Calculations on Hf(SO4)2 (space group Pnma, No. 62) with r2SCAN yield a mean electron effective mass of 1.60 m_e.
Calculations on Y2PdCu (space group P21/m, No. 11) with r2SCAN yield a volume of 22.0 Å³/atom.
Calculations on RbLa9Ir4O24 (space group I4/m, No. 87) with r2SCAN yield a mean Bader basin volume (Rb) of 23.1 Å³, a mean Bader basin volume (La) of 17.9 Å³, a mean Bader basin volume (Ir) of 11.3 Å³ and a mean Bader basin volume (O) of 12.8 Å³.
Calculations on MnAuAsO (space group P4/nmm, No. 129) with r2SCAN yield a states at Fermi level with spin-orbit coupling of 0.41 per eV per atom.
Calculations on ScCo2Ni4 (space group I4/mmm, No. 139) with r2SCAN yield a mean Bader charge (Sc) of 1.61 e, a mean Bader charge (Co) of 0.03 e and a mean Bader charge (Ni) of -0.42 e.
With r2SCAN+SOC, we obtain for AsSeBr (space group P21/m, No. 11) a valence spin splitting of 0.00 meV, a valence spin splitting coefficient α of 0.00 eV Å, a conduction spin splitting of 0.00 meV and a conduction spin splitting coefficient α of 0.00 eV Å.
With r2SCAN, we obtain for Tb4FeGa6Ge6 (space group Im-3m) a formation energy of -0.49 eV/atom.
Calculations on KHgAuSe2 (space group P2/c) with r2SCAN+rVV10 yield an energy above hull of 31 meV/atom, a cohesive energy of 2.75 eV/atom, a density of 7.00 g/cm³ and a formation energy with spin-orbit coupling of -0.565 eV/atom.